Calculated properties

We ran rev-vdW-DF2//r2SCAN+rVV10 on SiMe3Cl adsorbed on bare Si0.5Ge0.5(100), with buckled dimers (p(2×2)) (coverage 0.82 per nm², reacted: split into SiC3H9 (on Ge) and Cl (on Si), 1 Si-Cl bond opened) (remark: the same calculation in r2SCAN+rVV10 missed its lab check; one random arrangement of the alloy; other products may be lower) and found that its ΔE_ads, reactive, from the gas phase (exothermic < 0) is -1.70 eV.
We ran rev-vdW-DF2//r2SCAN+rVV10 on OH adsorbed on hydroxylated wurtzite ZnO(10-10), with 3.0 terminal OH, 3.0 bridging OH and 3.0 H2O per nm² (coverage 0.75 per nm², reacted: OH2 (with H from the surface, unbound)) (remark: not checked against measurements; other products may be lower) and found that its ΔE_ads, reactive, from the gas phase (exothermic < 0) is -1.20 eV.
We ran r2SCAN+rVV10 on acetic acid adsorbed on hydroxylated monoclinic HfO2(001), with 7.6 bridging OH per nm² (coverage 0.95 per nm², reacted: split into C2H3O2 (on Hf) and H (on O), 1 O-H bond opened) (remark: not checked against measurements; other products may be lower) and found that its ΔE_ads, reactive, from the gas phase (exothermic < 0) is -1.72 eV.
When HfCp2Cl2 adsorbed on hydroxylated monoclinic ZrO2(-111), with 4.5 bridging OH per nm² (coverage 0.75 per nm², reacted: split into HfC10H10Cl (on O) and Cl (on Zr), 1 Hf-Cl bond opened) is calculated with ωB97M-V//r2SCAN+rVV10 (remark: not checked against measurements; other products may be lower), the ΔE_ads, reactive, from the gas phase (exothermic < 0) is -1.96 eV.
When HfBr4 on the Si(100)-(2×1):Cl surface, one Cl on every dimer atom (coverage 0.85 per nm², reacted: split into HfClBr3 (with Cl from the surface, unbound) and Br (on Si), 1 Br-Hf bond opened) is calculated with r2SCAN+rVV10 (remark: not checked against measurements; other products may be lower), the ΔE_ads, reactive, from the gas phase (exothermic < 0) is -0.43 eV.
We ran HSE06-D3//r2SCAN+rVV10 on dried amorphous SiO2 with strained, exposed Si sites, 1.4 free OH/nm² and adsorbed BF3 (coverage 0.69 per nm², reacted: split into BF2 (on O) and F (on Si), 1 B-F bond opened) (remark: the same calculation in r2SCAN+rVV10 missed its lab check; one small patch, and a learned potential made the glass; the surface is metastable, as it has a lower form; other products may be lower) and found that its ΔE_ads, reactive, from the gas phase (exothermic < 0) is -3.32 eV.
We ran r2SCAN+rVV10 on SiCl4 adsorbed on the clean β-Si3N4(10-10) surface (coverage 0.76 per nm², reacted: split into SiCl2 (on N) and 2 × Cl (on Si), 2 Si-Cl bonds opened) (remark: not checked against measurements; other products may be lower) and found that its ΔE_ads, reactive, from the gas phase (exothermic < 0) is -6.64 eV.
When atomic O on H/Ge(100)-(2×1) with a single H bonded to every dimer atom (coverage 0.78 per nm², reacted: OH (with H from the surface, on Ge)) is calculated with r2SCAN+rVV10 (remark: not checked against measurements; other products may be lower), the ΔE_ads, reactive, from the gas phase (exothermic < 0) is -5.34 eV.
When PH3 adsorbed on W(110), with half a layer of O in threefold hollows (2×1) (coverage 0.88 per nm², reacted: split into PH2 (on W) and H (on W), 1 P-H bond opened) is calculated with RPBE (remark: not checked against measurements; other products may be lower), the ΔE_ads, reactive, from the gas phase (exothermic < 0) is -1.08 eV.
When EtNH2 adsorbed on hydroxylated anatase TiO2(001), with 4.7 terminal OH per nm² (coverage 0.78 per nm², reacted: C2H8N (with H from the surface, unbound)) is calculated with RPBE-D3//r2SCAN+rVV10 (remark: not checked against measurements; the real surface's reconstruction is left out; other products may be lower), the ΔE_ads, reactive, from the gas phase (exothermic < 0) is -1.27 eV.
When O3 adsorbed on bare GaN(10-10) (coverage 1.01 per nm², reacted: split into O2 (on Ga) and O (on N), 1 O-O bond opened) is calculated with r2SCAN+rVV10 (remark: not checked against measurements; other products may be lower), the ΔE_ads, reactive, from the gas phase (exothermic < 0) is -3.20 eV.
When AsH3/Ru(0001), clean surface (coverage 0.99 per nm², reacted: split into As (on Ru) and 3 × H (on Ru), 3 As-H bonds opened) is calculated with RPBE (remark: the same calculation in r2SCAN+rVV10 missed its lab check; other products may be lower), the ΔE_ads, reactive, from the gas phase (exothermic < 0) is -3.48 eV.
When H2S/TiN(111) (Ti-terminated, clean) (coverage 1.08 per nm², reacted: split into S (on Ti) and 2 × H (on Ti), 2 S-H bonds opened) is calculated with rev-vdW-DF2 (remark: the same calculation in r2SCAN+rVV10 missed its lab check; other products may be lower), the ΔE_ads, reactive, from the gas phase (exothermic < 0) is -6.29 eV.
We ran rev-vdW-DF2//r2SCAN+rVV10 on SiMe3(OH) adsorbed on bare α-Al2O3(0001) (coverage 0.73 per nm², reacted: split into SiC2H7O (on Al and O) and CH3 (on Al), 1 Si-C bond opened) (remark: not checked against measurements; other products may be lower) and found that its ΔE_ads, reactive, from the gas phase (exothermic < 0) is -1.83 eV.
When hexafluorobutadiene adsorbed on bare β-Ga2O3(010) (coverage 0.73 per nm², reacted: split into F (on Ga) and C4F5 (on Ga and O), 1 C-F bond opened) is calculated with HSE06-D3//r2SCAN+rVV10 (remark: not checked against measurements; the surface is metastable, as it has a lower form; other products may be lower), the ΔE_ads, reactive, from the gas phase (exothermic < 0) is -3.59 eV.
We ran r2SCAN+rVV10 on HCl/SrO-terminated tetragonal SrTiO3(001) (clean) (coverage 0.83 per nm², reacted: split into Cl (on Sr) and H (on O), 1 Cl-H bond opened) (remark: not checked against measurements; the real surface's reconstruction is left out; other products may be lower) and found that its ΔE_ads, reactive, from the gas phase (exothermic < 0) is -2.70 eV.
We ran rev-vdW-DF2 on SiBr4 on clean C54-TiSi2(001) (coverage 0.64 per nm², reacted: split into SiBr2 (on Si and Ti) and 2 × Br (on Ti), 2 Br-Si bonds opened) (remark: not checked against measurements; the thin slab distorts; the surface is metastable, as it has a lower form; other products may be lower) and found that its ΔE_ads, reactive, from the gas phase (exothermic < 0) is -4.27 eV.
When SiMe2(NMe2)2 adsorbed on bare AlN(10-10) (coverage 1.08 per nm², reacted: split into SiC4H12N (on Al and N) and C2H6N (on Al), 1 Si-N bond opened) is calculated with HSE06-D3//r2SCAN+rVV10 (remark: not checked against measurements; other products may be lower), the ΔE_ads, reactive, from the gas phase (exothermic < 0) is -4.41 eV.
We ran vdW-DF2 on adsorbed N2O on the distorted bare c-TaN(100) surface (coverage 0.65 per nm², reacted: split into N2 (on Ta) and O (on Ta), 1 N-O bond opened) (remark: the same calculation in r2SCAN+rVV10 missed its lab check; the thin slab distorts; the surface is metastable, as it has a lower form; other products may be lower) and found that its ΔE_ads, reactive, from the gas phase (exothermic < 0) is -5.72 eV.
We ran r2SCAN+rVV10 on AlHMe2 adsorbed on bare Co(0001) (coverage 1.19 per nm², reacted: split into AlCH3 (on Co), H (on Co) and CH3 (on Co), 1 Al-H and 1 Al-C bonds opened) (remark: this method missed its lab check; counts from the monomer, though the vapour can be largely dimers) and found that its ΔE_ads, reactive, from the gas phase (exothermic < 0) is -3.01 eV.
We ran vdW-DF2 on HI on the bare RuAl(110) surface (coverage 1.00 per nm², reacted: split into I (on Ru) and H (on Ru), 1 I-H bond opened) (remark: the same calculation in r2SCAN+rVV10 missed its lab check; other products may be lower) and found that its ΔE_ads, reactive, from the gas phase (exothermic < 0) is -2.10 eV.
When GeH4 adsorbed on bare bixbyite In2O3(111) (coverage 0.56 per nm², reacted: split into GeH3 (on O) and H (on O), 1 Ge-H bond opened) is calculated with RPBE-D3//r2SCAN+rVV10 (remark: not checked against measurements; electrons probably enter the slab's conduction band, so it's sensitive to the cell and method; other products may be lower), the ΔE_ads, reactive, from the gas phase (exothermic < 0) is -0.80 eV.
When CF adsorbed on Ir(111)-(2×2)-O with 0.25 ML O in fcc hollows (coverage 0.98 per nm², reacted: split into CO (with O from the surface, on Ir) and F (on Ir), 1 C-F bond opened) is calculated with rev-vdW-DF2 (remark: not checked against measurements; other products may be lower), the ΔE_ads, reactive, from the gas phase (exothermic < 0) is -6.08 eV.
When NF3* on hexagonal La2O3(0001) hydroxylated to 10.0 OH per nm² (coverage 0.83 per nm², reacted: split into NF2 (unbound) and F (on La), 1 F-N bond opened) is calculated with r2SCAN+rVV10 (remark: not checked against measurements; one of several forms of this termination; the surface is metastable, as it has a lower form; other products may be lower), the ΔE_ads, reactive, from the gas phase (exothermic < 0) is -0.79 eV.